Computed values

In3Al3PAs5 [Cm] by DFT-PBEsol -> me* 0.06 mₑ
antifluorite dimagnesium carbide, uniaxially strained by -2.4% along [001] by DFT-PBEsol -> static dielectric constant κ 15.9
ZrSe [P6_3/mmc] by DFT-PBEsol -> volume 19.3 A^3/atom
YSc2In2N5 [Imm2] by DFT-PBE -> me* 0.28 mₑ